monoclinic Co$_{2}$PdPtNi$_{8}$ in No. 12
functional: PBEsol+SOC
magnetic moment: 0.8 μB/atom

tetragonal strontium thioaluminate in No. 97
functional: GGA-PBEsol
remark: without LO-TO splitting
highest-frequency Γ mode without LO–TO splitting: 506 cm-1

tetragonal Li$_{2}$AgBiS$_{4}$ in No. 121
functional: optPBE-vdW
directional harmonic mean hole mass ⟨1/m$_{h}$*⟩⁻¹: 0.364 m_e

SrCaZrPbO₆ in #146, -0.8% [11̄00] uniaxial strain
functional: HSEsol+SOC
computed lowest direct band-gap energy E$_{dir}$: 4.074 eV

8H-zinc(II) sulfide, +1.6% (11$\bar{2}$0) biaxial strain, out-of-plane dimension fixed
functional: DD-RSH-CAM
computed lowest direct band-gap energy E$_{dir}$: 3.854 eV
expt.: unstrained ZnS (8H, P63mc): band gap = 3.83 eV

ScTa2Ru3 in P4/mmm, on the lattice of LaTa2Ru3
functional: OFR2
electronic density of states near the Fermi level (within about 0.2 eV): 0.669 states/eV per atom

cubic Ra$_{2}$MgSeO$_{6}$ in No. 225
functional: HSE
electron band mass: 0.31 m_e

monoclinic RhCuTe$_{4}$ in No. 10, uniaxial strain ε = -0.8% along [100]
functional: SevenNet-l3i5 (machine-learned potential)
total energy per atom referenced to zero strain: 0.205 meV atom⁻¹
uniaxial stress σ (positive in tension): -0.325 GPa

monoclinic HfZr$_{2}$S$_{6}$ in No. 12
functional: WC
remark: doubtful: it includes the strain energy of another functional's geometry
enthalpy of mixing ΔH$_{mix}$ from the C2/m end members ZrS$_{2}$ and HfS$_{2}$: -0.392 meV atom⁻¹

V2PtS4Se2 in C2/m
functional: r²SCAN+D3(BJ)
average of the 6 shortest interatomic distances from the V site: 2.404 Å

BaSr2Sc4O9 in R-3m
functional: GGA-PBEsol
electron band mass: 0.61 m_e

tetragonal In$_{4}$As$_{2}$PSb in No. 82, -1% biaxial strain parallel to (001)
functional: HSE
average volume per atom: 29 Å³ per atom

trigonal GaB$_{2}$NP$_{2}$ in No. 156
functional: GGA-PBEsol
directional harmonic mean hole mass ⟨1/m$_{h}$*⟩⁻¹: 0.372 m_e
G$_{Hill}$: 132.5 GPa
Hill-averaged Young's modulus: 314.3 GPa
C$_{11}$: 368.8 GPa
C$_{12}$: 70.25 GPa

SrCaAg2 in Fm-3m
functional: r²SCAN
remark: without LO-TO splitting
highest-frequency Γ mode without LO–TO splitting: 161 cm-1

rhombohedral SnB$_{2}$TiSe$_{6}$ in No. 148
functional: SOGGA
remark: doubtful: the gap is so narrow that the bands may be crossed or inverted
computed lowest direct band-gap energy E$_{dir}$: 0.204 eV

KTlTe2 in I4/mcm
functional: BEEF-vdW
average volume per atom: 38 Å³ per atom

rhombohedral SrLaNO in No. 160
functional: r²SCAN
softest optical mode frequency at q = 0 (negative if unstable): 87.05 cm-1
κ$_{l}$,avg (300 K): 5.866 W/(m·K)
phonon thermal conductivity κ$_{ph}$ in the plane normal to c at 300 K: 6.498 W/(m·K)
lattice contribution to the c-axis thermal conductivity at 300 K: 4.602 W/(m·K)
average lattice thermal conductivity of the isotopically pure crystal at 300 K: 5.873 W/(m·K)

monoclinic PtSeSO$_{8}$ in No. 8, +1.6% biaxial strain parallel to (010)
functional: rVV10
average volume per atom: 14 Å³ per atom

rhombohedral CaFe$_{2}$HfO$_{6}$ in No. 146
functional: GGA-PBEsol
remark: not the ground state; doubtful
bulk elastic modulus: 165 GPa

tetragonal Cs$_{4}$TlI$_{5}$ in No. 79
functional: r²SCAN+SOC
remark: doubtful
electron band mass: 0.95 m_e

tetragonal MgZnCuInS$_{4}$ in No. 82, +2.25% [001]/[110] shear strain
functional: r²SCAN
ε(0): 9

monoclinic K$_{2}$Li$_{2}$TiSe$_{4}$ in No. 12
functional: r²SCAN+D3(BJ)-ATM
average volume per atom: 23 Å³ per atom

orthorhombic NbTa$_{2}$Ru$_{3}$ in No. 65
functional: GGA-PBEsol
remark: doubtful: the cell and its end members may not have kept one structure
enthalpy of mixing ΔH$_{mix}$ from the Cmmm end members NbTa$_{5}$ and NbRu$_{5}$: -155.8 meV atom⁻¹

TiCu3 in P63/mmc
functional: r²SCAN
heat of formation: 0.0 eV/atom